Computed values

1. Co5Pt in No. 65: PBEsol vL (polycrystal) 5.768 km/s, speed of sound (shear waves, polycrystal) 3.115 km/s, Debye temperature from elastic constants 461.3 K
2. Rb4I3BrF4 in No. 38: PBEsol vL (polycrystal) 2.557 km/s, speed of sound (shear waves, polycrystal) 1.200 km/s, Debye temperature from elastic constants 131.2 K
3. Y2Rh4AlGa3 in No. 38: PBEsol vL (polycrystal) 4.884 km/s, speed of sound (shear waves, polycrystal) 2.346 km/s, Debye temperature from elastic constants 303.5 K
4. La6As2SbBi2P in No. 12: PBEsol vL (polycrystal) 3.952 km/s, speed of sound (shear waves, polycrystal) 2.225 km/s, Debye temperature from elastic constants 234.3 K